the gas-phase reaction ZrCl3(OEt) → ZrCl3(OH) + C2H4 by PBE0-D3(BJ) (remark: not checked against measurements) => enthalpy of activation, ΔH‡, at T = 298 K for one step 251.9 kJ mol⁻¹, one-step entropy change on activation at 298 K and 1 bar 4 J/(mol K)
gas-phase reaction PbH4 → PbH2 + H2 by ωB97M(2)//PBE0-D3(BJ) (remark: not checked against measurements) => enthalpy of activation, ΔH‡, at T = 298 K for one step 176.4 kJ mol⁻¹
the gas-phase abstraction SiH(CH3)3 + O → Si(CH3)3 + OH by PW6B95-D3(BJ)//ωB97X-D3(BJ) (remark: the same calculation in ωB97M-V missed its lab check on activation energies; a lower saddle may exist) => activation enthalpy at 298 K relative to the separated reactants on the triplet surface -17.5 kJ mol⁻¹
the gas-phase reaction Si(CH3)3(OH) → Si(CH2)(CH3)2 + H2O by r2SCAN-D4//PBE0-D3(BJ) (remark: the same calculation in ωB97M-V missed its lab check on main-group barriers; the saddle lies below the separated products) => ΔH‡ at 298 K for one step 294.7 kJ mol⁻¹
formation of MoH(CH3O)(CO)5 from Mo(CO)5 and CH3OH by gas-phase oxidative addition by r2SCAN-D4//ωB97X-D3(BJ) (remark: the same calculation in ωB97M-V missed its lab check on activation energies) => activation enthalpy ΔH‡ at 298 K for the singlet pathway from isolated reactants 84.8 kJ mol⁻¹
gas-phase reaction Ge(NEt2)4 + NH3 → Ge(NH2)(NEt2)3 + HNEt2 by r2SCAN-D4//PBE0-D3(BJ) (remark: not checked against measurements; the barrier from the reactants' complex may be much higher) => enthalpy of activation at 298 K (one step, relative to separated reactants) 126.7 kJ mol⁻¹
gas-phase reaction cyclo[C(CH3)(SiCl3)CHCHCHCH] → cyclo[C(CH2)CHCHCHCH] + SiHCl3 by rev-vdW-DF2//PBE0-D3(BJ) (remark: the same calculation in ωB97M-V missed its lab check on main-group barriers) => ΔH‡ at 298 K for one step 298.4 kJ mol⁻¹
the gas-phase abstraction GeCl4 + H → GeCl3 + HCl by PW6B95-D3(BJ)//ωB97X-D3(BJ) (remark: the same calculation in ωB97M-V missed its lab check on activation energies) => activation enthalpy at 298 K relative to the separated reactants on the doublet surface 27.9 kJ mol⁻¹
gas-phase silylation reaction AlF3 + SiH4 → Al(SiH3)F2 + HF by PBE0-D3(BJ)//ωB97X-D3(BJ) (remark: not checked against measurements; the saddle lies below the separated products) => activation enthalpy ΔH‡ at 298 K for the singlet pathway from isolated reactants 134.0 kJ mol⁻¹
gas-phase reaction B(NEtMe)3 + H2S → B(NEtMe)2(SH) + HNEtMe by ωB97M(2)//PBE0-D3(BJ) (remark: not checked against measurements; the barrier from the reactants' complex may be much higher) => enthalpy of activation at 298 K (one step, relative to separated reactants) 73.0 kJ mol⁻¹
gas-phase reaction Se(OEt)2 + H2O → Se(OH)(OEt) + EtOH by r2SCAN-D4//PBE0-D3(BJ) (remark: not checked against measurements; the barrier from the reactants' complex may be much higher) => enthalpy of activation at 298 K (one step, relative to separated reactants) 98.9 kJ mol⁻¹
gas-phase abstraction Ir(MeCp)(chd) + H → Ir(cyclo[C(CH2)CHCHCHCH])(chd) + H2, chd: 1,3-cyclohexadiene by ωB97M-V//ωB97X-D3(BJ) (remark: this method missed its lab check on activation energies) => activation enthalpy at 298 K relative to the separated reactants on the doublet surface 31.0 kJ mol⁻¹